formula & space group & case & theory & remark & result \\
\hline
HCl-induced Ti–N bond rupture in the oxidized titanium nitride surface model TiF$_{3}$-NH$_{2}$ under aqueous conditions & - & 3 further explicit waters, etchant at 1 mol/L, its parts already together, a path on which the metal first binds the new group & ωB97M-V/SMD//B3LYP-D4 & this method missed its lab check; the change with temperature is unreliable; the metal has fewer neighbors than in many solids, so may react far more easily than its film; the metal may hold too few waters; ωB97M-V's barriers on metals are below measured ones & activation free energy at 80 °C (largest rise from the reactants or any earlier minimum) 64.5 kJ mol⁻¹; log10 of the per-bond transition state theory rate in s⁻¹ at 80 °C with 1 M preformed etchant complex 3.3 \\
Mg segregated to the Rh(111)/Ru(0001) coherent interface & - & one solute atom per 0.75 nm², matched at 1:1 surface cells, rotated by 0°, Ru strained by -0.6% and -0.6% & r²SCAN & this method missed its lab check; an idealized interface, with no sites tried inside the Ru; the host has moments that may be an artifact; the conductor would break within itself first & ΔW$_{sep}$ per solute atom (Rice-Wang), solute on the Ru fracture surface, negative for embrittlement 0.10 eV; change in the Griffith work of interfacial separation due to the solute (solute on the Ru fracture surface) 0.02 J/m^2 \\
RuSi & #221 & vacancy-assisted hafnium migration, on Si's site, paired with a vacancy of Si & r²SCAN & this method missed its lab check & Q at fixed vacancy concentration 3.98 eV \\
CH$_{3}$CHCH$_{2}$_ads → CH$_{3}$CCH$_{2}$_ads + H_ads on aluminum-terminated Ni$_{2}$Al$_{3}$(10$\bar{1}$1) & - & - & rev-vdW-DF2 & not checked against measurements & reaction energy E$_{rxn}$, non-interacting separate adsorbates 0.43 eV \\
the aqueous cleavage of the Si-O bond of Si(CH=CH2)(CH3)2-OSiH3 (a cluster model of a silylated oxide or low-k film) by OH⁻ & - & 3 further explicit waters, etchant at 1 mol/L, associative path & LC-ωPBE-D3(BJ)/SMD//B3LYP-D4 & this method missed its lab check & relative Gibbs energy of the pre-reactive complex (25 °C, separated reactants as zero) 37.4 kJ mol⁻¹; ΔG‡(TS1) vs. separated reactants (Si–O formation, 25 °C) 71.0 kJ mol⁻¹; Gibbs free energy change for forming the intermediate adduct from the separated reactants at 25 °C 63.6 kJ mol⁻¹; Gibbs free energy of TS2 (Si–O bond cleavage) relative to the separated reactants at 25 °C 69.3 kJ mol⁻¹; Gibbs energy ΔG of the post-reactive complex relative to the reactants at infinite separation (25 °C) 5.0 kJ mol⁻¹ \\
sinoite (Si$_{2}$N$_{2}$O) & - & nickel incorporated on the silicon sublattice (Ni$_{\mathrm{Si}}$), charge -2, spin 1, about C1 symmetry, nucleus: Ni with 1 O at 1.88 Å and 3 N at 1.93 to 1.96 Å, part of the defect and with the most spin & HSE06 & not checked against measurements; the sign means little, as η is near 1 & NQCC of ⁶¹Ni 30.2 MHz; η 0.94 \\
Ta diffusion along the coincidence interface of Ru(0001) with Ta-terminated WC-type TaN(0001) & - & matched at 16:13 surface cells, rotated by 13.9°, TaN strained by 2.2% and 2.2% & r²SCAN & this method missed its lab check; an idealized interface; metastable, as the host can rebuild around the defect & sum of migration energy along [2$\bar{1}$$\bar{1}$0] and any defect formation energy 3.89 eV; sum of migration energy along [01$\bar{1}$0] and any defect formation energy 3.89 eV; change in diffusion activation energy from bulk to boundary (direction of lowest activation energy) -1.20 eV; segregation-corrected activation energy difference, Q$_{gb}$ + E$_{seg}$ − Q$_{bulk}$ (easiest direction) -1.41 eV \\
bare Nb(110) & - & ordered monolayer of the thiol C4H10S (R-SH → RS* + ½ H2, R = butyl), 3.72 molecules per nm², 2 per cell & rev-vdW-DF2 & - & number of gauche defects in the chains 0 per cell; mean molecule–substrate bond count 4 per molecule; average distance from the adsorbate's S to the surface Nb atoms it is bonded to 2.60 angstrom \\
V$_{2}$AlC & #194 & vacancy-assisted magnesium migration, on Al's site, paired with a vacancy of Al & PBEsol on r²SCAN geometries & not checked against measurements; activation energies built on it missed their lab check & migration barrier within the (001) plane 0.85 eV; energy of the highest solute–vacancy exchange transition state above the lowest-energy solute–vacancy pair 0.79 eV \\
AlSb & F-43m & Hf on Al's site, charge +1, no free-carrier scattering, 1e20 defects/cm³ & PBEsol (partly with r²SCAN force constants) + T-matrix and Boltzmann transport & the same calculation in r2SCAN missed its lab check on dopants that give free carriers; the defect's scattering is probably a little low & phononic thermal conductivity k$_{ph}$ at 200 K 20.2 W/m-K; phononic thermal conductivity k$_{ph}$ at 400 K 12.1 W/m-K; phononic thermal conductivity k$_{ph}$ at 600 K 8.68 W/m-K \\
InGaZnO$_{4}$ & #10 & rhenium incorporated on the gallium sublattice (Re$_{\mathrm{Ga}}$), Ga and Zn ordered in rows, charge +2, spin 1, about Cs symmetry, nucleus: Ga with 4 O at 1.85 to 1.91 Å, 3.26 Å from the atom with the most spin & PBEsol on HSE06 geometries & the isotropic part lacks core polarization & isotropic hyperfine parameter a(⁶⁹Ga) 74.7 MHz; dipolar hyperfine coupling T(⁶⁹Ga) (A∥ = A$_{iso}$ + 2T) 1.96 MHz \\
single Hf adatom on a MoTe$_{2}$ monolayer & - & - & transition-state theory on HSE06//r²SCAN+rVV10 with r²SCAN+rVV10's prefactor & the same calculation in r2SCAN+rVV10 missed its lab check on barriers; the adatom is metastable, as it's lower once it enters or rearranges the surface & hopping rate per path in the easiest direction at 25 °C 33 s⁻¹; hopping rate per path in the easiest direction at 100 °C 5300 s⁻¹; hopping rate per path in the easiest direction at 250 °C 1.7e+06 s⁻¹; hopping rate per path in the easiest direction at 400 °C 4.3e+07 s⁻¹ \\